crystal & symmetry & method & remark & ΔH$_{f}$ [eV atom⁻¹] \\
\hline
trigonal LuSc$_{3}$In$_{2}$N$_{6}$ & P3m1 & GGA-PBEsol & - & -1.28 \\
TiSnPtSe6 & P3m1 & optB88-vdW & - & -0.60 \\
tetragonal CsIn$_{4}$I$_{5}$ & I4/m & SG4 & doubtful: it includes the strain energy of another functional's geometry & -0.64 \\
monoclinic BSCl & P2$_{1}$/m & rVV10 & - & -0.74 \\
Ta5NbN6 & Imm2 & PET-MAD-S 1.6 (machine-learned potential) & - & -1.30 \\
PtCuAl & Imm2 & HSE & - & -0.72 \\
SnGe4C & I-4m2 & SOGGA & - & 0.49 \\
LaAu2ZnGe & I-4m2 & r2SCAN+SOC & - & -0.65 \\
rhombohedral Zn$_{2}$RuGa$_{3}$ & R$\bar{3}$m & r²SCAN & - & -0.04 \\
InGa3SbAs3 & Pm & MACE-MPA-0 (machine-learned potential) & - & -0.26 \\
monoclinic ordered Ga$_{0.25}$In$_{0.75}$As$_{0.75}$Sb$_{0.25}$ & Cm & WC & - & -0.20 \\
triclinic CsGeSe$_{3}$ & P$\bar{1}$ & rSCAN & doubtful: it includes the strain energy of another functional's geometry & -0.72 \\
tetragonal YIrAl$_{4}$Si$_{2}$ & P4/mmm & DFT-LDA & - & -0.58 \\
CsLi2P & Pmmn & r²SCAN & - & -0.66 \\
rhombohedral CsAsS$_{2}$ & R$\bar{3}$m & GGA-PBEsol & - & -0.56 \\
orthorhombic ordered Ba$_{1.5}$Sr$_{1.5}$Zn & Immm & HSE & - & -0.07 \\
monoclinic Sb$_{3}$GaSeS$_{3}$Te$_{2}$ & Cm & PET-OMAD-S+D3(BJ) (machine-learned potential) & doubtful: this method may have relaxed the cell to another structure than the given one & -0.31 \\
orthorhombic TaVNb$_{2}$W$_{2}$C$_{6}$ & Amm2 & r²SCAN & - & -0.37 \\
tetragonal InBAl$_{2}$Sb$_{4}$ & I$\bar{4}$ & vdW-DF2 & - & 0.00 \\
tetragonal WFeIrRh & I$\bar{4}$m2 & HSE & - & -0.31 \\
rhombohedral Ba$_{2}$PdCu & R3m & rSCAN & doubtful: it includes the strain energy of another functional's geometry & -0.31 \\
tetragonal Pd$_{3}$Cd$_{2}$ & I4/mmm & RPA@r2SCAN & - & -0.43 \\
GaScO3 & R3c & SOGGA & - & -2.71 \\
Na4HgSb2 & R-3m & GGA-PBEsol & - & -0.34 \\